Formula  Symmetry  System  Theory  Remark  Result
B and Lu co-doped wurtzite AlN (4.17% and 4.17% of cation sites, respectively)  -  no applied stress, one SQS realization with cell contents Al₄₄B₂Lu₂N₄₈  LDA  -  open-circuit LA velocity along c, vL^D 10.13 km/s
InF3(01-12)  -  reaction In(Me2amd)* + 2 F* → In vacancy + InF2(Me2amd)(g) (Me2amd = N,N'-dimethylacetamidinate) at a top In atom (originally bonded to 6 F), 1.17 nm² cell  r2SCAN+rVV10  not checked against measurements  ΔE_des of the etch product 5.05 eV
single layer of MoS₂ in which 8.6 sulfur atoms per nm² have each been exchanged for 2 O  -  removal of one surface atom as MoO3(g), cell area 1.40 nm²  RPBE//r2SCAN+rVV10  not checked against measurements; a rebuilt layer, which a real surface needn't reach; an upper bound  ΔE_rem (minimum over sites found, any ligands supplied by the surface) 2.40 eV
alpha-Al₂O₃  R3̄c, No. 167  B interstitial  G0W0 from r2SCAN + r2SCAN relaxation energies  a lower state may be missing; the host's gap may be too narrow; not converged with the cell's size; not checked against measurements  (2-/3-) thermodynamic transition level above the valence band edge 7.22 eV
bare Ru(0001) slab  -  reaction Ru(EtCp)(dmpd) → C14H19Ru* + H* (by C-H scission; Ru(EtCp)(dmpd) = (2,4-dimethylpentadienyl)(ethylcyclopentadienyl)ruthenium) at a full inhibitor layer of bis(dimethylamino)dimethylsilane (bound by SiMe2(NMe2)2 → SiC6H17N2* + ½ H2; 1.9 per nm²), 1.57 nm² slab cell, gas phase at 10 Pa  transition-state theory on rev-vdW-DF2//r2SCAN+rVV10  not checked against measurements; an unconfirmed saddle; the inhibitors move aside, over an unknown barrier; with estimated vibrations  Arrhenius activation energy at 250 °C, relative to the adsorbed state 0.92 eV; log10[k(250 °C)/s⁻¹] for the adsorbed precursor state reacting 5.1; log10 of the backward rate constant (s⁻¹) at 250 °C 7.0; log10 of the reaction probability per impingement at T = 250 °C -8.4
thiophene adsorbed on hydroxylated monoclinic HfO2(-111), with 2.3 terminal OH and 2.3 bridging OH per nm²  -  undissociated, 0.76 molecules/nm²  r2SCAN+rVV10  -  surface deformation energy 0.12 eV; deformation energy of the adsorbate 0.02 eV; adsorbate-surface interaction energy relative to the deformed fragments -1.01 eV; adsorption energy contribution from nonlocal vdW correlation -0.39 eV
bare (111)-oriented Cu₂O surface  -  ordered monolayer of the sulfonic acid C4H10O3S (R-SO3H → RSO3* + H*, R = butyl, H* on a surface anion), areal density 4.84 nm⁻², 3-molecule supercell  optB88-vdW on rev-vdW-DF2 geometries  not checked against measurements; a non-stoichiometric surface may be more stable; not every molecule is bonded to the surface; protons moved, so the layer isn't quite the equation's product; includes a rearrangement of the surface  grafting energy per molecule from the vapour onto the ungrafted surface (favourable when negative) -2.11 eV
Tl  Im-3m  r2SCAN structure  r2SCAN  the lattice has imaginary phonons at 295 K in one or more functionals  ballistic-limit conductance per cross-sectional area, current crossing the (001) plane 0.745 ×10¹⁵ S/m²; ballistic-limit conductance per cross-sectional area, current crossing the (110) plane 0.791 ×10¹⁵ S/m²; ballistic-limit conductance per cross-sectional area, current crossing the (111) plane 0.752 ×10¹⁵ S/m²
hcp Ru(0001) / D019 Al3Y(0001) junction  -  layers listed bottom to top, 16:3 commensurate supercell, up to 0.4% strain, close-packed directions misaligned by 30° between successive crystals  LAK + Landauer transport  the same calculation in r2SCAN missed its lab check on sharp joins of pure metals; an idealized interface  ASR (area-specific resistance) 1.73 fΩ m²; mean electron reflectivity seen from the lower Ru 79.3 %; mean electron reflection probability for incidence from the upper Al₃Y 39.6 %; Landauer conductance per unit area 0.3440 ×10¹⁵ S/m²
hydroxylated monoclinic ZrO₂(1̄11) with 4.5 bridging OH nm⁻²  -  H2O adsorbed on a full inhibitor layer of bis(dimethylamino)dimethylsilane (bound by SiMe2(NMe2)2 + H* → SiC4H12N* + C2H7N; 2.3 per nm²), supercell area of 1.33 nm²  r2SCAN+rVV10  -  shortest O–Zr distance between the molecule and the surface (O in the molecule, Zr in the surface) 2.40 angstrom; shortest H–O distance between the molecule and the surface (H in the molecule, O in the surface) 1.69 angstrom; relative lengthening of the molecule's most elongated O-H bond upon adsorption 4 %; adsorbate net charge from Bader analysis -0.01 e
rutile TiO2 with 1 Si for Ti in 8 formula units  -  (110) film clamped to the lattice of MoO2, space group Cm, the ideal rutile cell's axes a ≤ b, single domain at 0 K and fixed strain  PBEsol  the same calculation in r2SCAN+rVV10 missed its lab check; for one orientation of the dopants; the cell is polar, so this may be a frozen ferroelectric's response; undoped rutile TiO2 comes out much too soft  lowest principal value of the static dielectric constant κ 39.3; second-largest eigenvalue of the total (electronic + ionic) dielectric tensor 75.0; largest principal zero-frequency dielectric constant 85.6
cubic Ag  Fm3̄m, No. 225  free-standing (111) slab, 0.47 nm thick,, thickness of 2 atomic planes  r2SCAN  this method missed its lab check on elements' work functions  work function 4.57 eV
Cl on O's site in amorphous In-Ga-Zn oxide (In:Ga:Zn = 4:1:1)  -  charge -1, as a chloride ion, with two electrons trapped near it, with Cl bonded to In at 2.55 Å, In at 2.69 Å, In at 2.79 Å, In at 2.80 Å  r2SCAN  a learned potential made the glass; in a larger cell the conduction band may take its electrons  highest defect-mode frequency in the harmonic, fixed-host approximation 254 cm⁻¹; AIM charge q(Cl) of that atom -0.68 e
CH₃CHCH₂* dissociation to CH₂CHCH₂* + H* on Ni-terminated δ-Ni₂Si(100) (cell axes ordered b < a < c)  -  -  rev-vdW-DF2  not checked against measurements  reaction energy at infinite separation of the adsorbed species 0.22 eV
cerium-doped HfO₂ in the polar Pca2_1 phase, Ce on 6.25% of cation sites  -  (111)-oriented film at +3% epitaxial strain, biaxial, one Hf₃₀Ce₂O₆₄ special quasirandom structure, uniform switching in which polar layers become spacers and vice versa  LDA  the same calculation in r2SCAN+rVV10 missed its lab check; real films switch at far lower fields  Ec,int from the path's maximum slope, forward direction 15.6 MV/cm; theoretical intrinsic coercivity from the steepest slope of the polarization-reversal path, backward 15.6 MV/cm
clean (100)-oriented TiN surface  -  reaction Ru(dmbd)(CO)3 → Ru(CO)3* + dmbd* (Ru(dmbd)(CO)3 = tricarbonyl(2,3-dimethylbutadiene)ruthenium) at a full inhibitor layer of trimethoxy(propyl)silane (bound by Si(nPr)(OMe)3 → SiC5H13O2* + CH3O*; 1.7 per nm²), less one molecule per cell,, 1.78 nm² slab cell, gas phase at 10 Pa  transition-state theory on r2SCAN+rVV10  not checked against measurements; a by-product's leaving isn't counted; an unconfirmed saddle; its electronic state is in doubt; with estimated vibrations  log10(net TOF / s⁻¹) at 150 °C, without competing reactions -1.7; log10(net TOF / s⁻¹) at 250 °C, without competing reactions 0.9; log10(net TOF / s⁻¹) at 350 °C, without competing reactions 0.6
periclase (MgO)  -  substitutional Nb on the Mg site, neutral defect with 3 unpaired electrons  HSE06  -  distance between Nb and its 6 nearest O neighbours 2.20 angstrom; Nb–O bond-stretching force constant (6 nearest O neighbours) 7.7 eV/Å²
loss of one O atom from adsorbed CO₂ to the Ir(111) surface, leaving CO* and O*, at an oxygen precoverage of 5.8 atoms per nm²  -  A = 1.03 nm²  rev-vdW-DF2  not checked against measurements  reaction energy at infinite separation of the adsorbed species -0.25 eV
cleavage of hydrogen from surface-bound CH₃NH, with CH₂NH and H both staying adsorbed, on Al₃Ti(110) terminated by aluminum  -  -  harmonic transition-state theory on rev-vdW-DF2  this method missed its lab check on barriers  log10 of the forward rate constant in s⁻¹ at 200 °C -1.1; log10 of the forward rate constant in s⁻¹ at 300 °C 1.3; log10 of the forward rate constant in s⁻¹ at 400 °C 2.9; log10 kb (s⁻¹ per site, unit coverages) at 300 °C 8.0
reaction W(CH3C(CH2)(CH3)N)* → W* + CH3C(CH2)(CH3)N* on Si-terminated tetragonal WSi2(112)  -  -  RPBE//rev-vdW-DF2  this method puts whole depositions too far uphill  reaction energy at infinite separation of the adsorbed species 0.93 eV
Cl₂ on Si(100)-(2×1) with each dimer atom capped by a single H  -  undissociated, 0.85 molecules/nm²  HSE06-D3//r2SCAN+rVV10  not checked against measurements; at best metastable, as a reacted form is lower in r2SCAN+rVV10  electronic adsorption energy ΔE_ads, exothermic negative -0.29 eV
aqueous-phase redox equilibrium [Ru(OH)₃(H₂O)₃]⁺ + e⁻ ⇌ [Ru(OH)₃(H₂O)₃]⁰  -  -  r2SCAN-D4/SMD//B3LYP-D4 with no outer waters and a literature proton hydration energy  the same calculation in ωB97M-V/SMD missed its lab check; the method's mean absolute error on like measurements is 0.26 V  E° vs SHE -0.06 V
amorphous InGaZnO4  -  Ga atom (bonded to 4 O; 2.23 Å from the defect) at interstitial H (charge -1; as H on metal; nearest metals Zn at 1.7 Å, Zn at 1.7 Å, Ga at 2.2 Å, In at 2.8 Å and In at 3.0 Å)  LAK on r2SCAN geometries  such values missed their lab check; a learned potential made the glass; usually not the lowest form at this charge  C_Q(⁷¹Ga) -13.1 MHz
4H-CSi  -  substitutional Ca on the Si site, k configuration on the Si sublattice, M(q = 0) = 2 μ_B, M(q = -1) = 1 μ_B  HSE06  the spin is unsure  generalized coordinate change ΔQ, charge states 0/-1 1.09 amu^½ Å; max. atomic displacement, 0/-1 0.11 angstrom